SnGe7C4 (space group P3m1)
functional: DFT (r2SCAN)
ΔE_f: 0.60 eV atom⁻¹